DFT results

## RuB4 (Pnnm), at 4 GPa
PBE results
density of states N(E) averaged over approximately E_F ± 0.2 eV: 0.244 states/eV per atom